Calculated properties

HSE06 run on Ag2CdSiTe4 (space group I-42m), at the lattice parameters of Ag2CdGeTe4 finished: theoretical minimum direct band gap = 1.048 eV
r2SCAN0 run on KMg2Cd2P3 (space group R-3m) finished: theoretical minimum direct band gap = 2.364 eV
B3PW91 run on Al6NP5 (space group Pmm2) finished: theoretical minimum direct band gap = 1.691 eV
PBEsol run on Ti2Ru3Sb2 (space group R3m) finished: theoretical minimum direct band gap = 0.889 eV
GW (G0W0 from r2SCAN) run on Rb4SeTe (space group P4/mmm) finished: theoretical minimum direct band gap = 3.481 eV
HSE06 run on Na3Ba2CaP2Bi (space group Amm2) finished: theoretical minimum direct band gap = 1.337 eV
r²SCAN run on Al5P4As (space group I-4m2) finished: theoretical minimum direct band gap = 1.973 eV
r²SCAN run on BaMgPH (space group P63mc), -3% biaxial strain in the (0001) plane finished: theoretical minimum direct band gap = 1.812 eV
HSE06 run on gallium orthoniobate (GaNbO4) (space group F-43m), uniaxially strained by +1.5% along [110] finished: theoretical minimum direct band gap = 6.549 eV
DSH run on PbSi4O9 (space group C2) finished: theoretical minimum direct band gap = 6.515 eV
LDA run on MgCN2 (space group R-3m), -2% biaxial strain in the (0001) plane finished: theoretical minimum direct band gap = 4.686 eV
rVV10 run on 21R-carborundum, uniaxially strained by +3.6% along [1-100] finished: theoretical minimum direct band gap = 3.041 eV; vs experiment: unstrained SiC (3C, F-43m): smallest direct gap = 6.0 eV (298 K)